First-principles data

r²SCAN+rVV10 run on Bi4InSe7 in P-3m1 (remark: has imaginary modes) finished: most imaginary phonon frequency = -81 cm-1, highest phonon frequency = 181 cm-1
r²SCAN+U run on BaMnF6 in R-3m (remark: has imaginary modes) finished: most imaginary phonon frequency = -37 cm-1, highest phonon frequency = 695 cm-1, highest longitudinal phonon frequency at gamma = 686 cm-1
r²SCAN+U run on CaNi(SeO4)2 in R-3 (remark: has imaginary modes) finished: most imaginary phonon frequency = -63 cm-1, highest phonon frequency = 919 cm-1, highest longitudinal phonon frequency at gamma = 915 cm-1
r2SCAN run on Sr-Zn-Sn compound SrZn2Sn2 in P21/m (remark: has imaginary modes) finished: most imaginary phonon frequency = -15 cm-1, highest phonon frequency = 204 cm-1
r2SCAN run on Sr3TiO5 (strontium titanium oxide) in I4/mcm (remark: has imaginary modes) finished: most imaginary phonon frequency = -131 cm-1, highest phonon frequency = 848 cm-1, highest longitudinal phonon frequency at gamma = 847 cm-1
r2SCAN run on Ba3SrPt2O9 (barium strontium platinum oxide) in P-3m1 (remark: has imaginary modes) finished: most imaginary phonon frequency = -86 cm-1
r2SCAN run on CaYAgS3 (calcium yttrium silver sulfide) in C2/m (remark: has imaginary modes) finished: most imaginary phonon frequency = -28 cm-1, highest phonon frequency = 335 cm-1, highest longitudinal phonon frequency at gamma = 335 cm-1
r²SCAN+U run on Mg2CrF6 in P42/mnm (remark: has imaginary modes) finished: most imaginary phonon frequency = -96 cm-1, highest phonon frequency = 600 cm-1, highest longitudinal phonon frequency at gamma = 600 cm-1
r2SCAN run on MgCd(AsO4)F in C2/c (remark: has imaginary modes) finished: most imaginary phonon frequency = -21 cm-1, highest phonon frequency = 891 cm-1, highest longitudinal phonon frequency at gamma = 891 cm-1
r2SCAN run on C15 ThIr2 (remark: has imaginary modes) finished: most imaginary phonon frequency = -32 cm-1, highest phonon frequency = 206 cm-1
r2SCAN run on BaGdO3 (barium gadolinium oxide) in Imma (remark: has imaginary modes) finished: most imaginary phonon frequency = -24 cm-1
r2SCAN run on Li2TaNbO6 (lithium tantalum niobium oxide) in P4mm (remark: has imaginary modes) finished: most imaginary phonon frequency = -79 cm-1, highest phonon frequency = 971 cm-1, highest longitudinal phonon frequency at gamma = 939 cm-1
r2SCAN run on Tl3ScF6 (thallium scandium fluoride) in Fm-3m (remark: has imaginary modes) finished: most imaginary phonon frequency = -102 cm-1, highest phonon frequency = 536 cm-1, highest longitudinal phonon frequency at gamma = 533 cm-1
r2SCAN run on AgCu2O2(SO4)2 in C2/m (remark: has imaginary modes) finished: most imaginary phonon frequency = -59 cm-1
r2SCAN run on Mg2Ti3O8 (magnesium titanium oxide) in P63mc (remark: has imaginary modes) finished: most imaginary phonon frequency = -84 cm-1, highest phonon frequency = 767 cm-1, highest longitudinal phonon frequency at gamma = 767 cm-1
r²SCAN+U run on Ba3VO5 (barium vanadium oxide) in I4/mcm (remark: has imaginary modes) finished: most imaginary phonon frequency = -91 cm-1, highest phonon frequency = 819 cm-1, highest longitudinal phonon frequency at gamma = 811 cm-1